First-principles data

SrHOBr (space group P63mc)
functional: LDA
effective mass of electrons: 0.33 m_0

CoAl2 (space group P-62m)
functional: PBEsol
bulk modulus: 149 GPa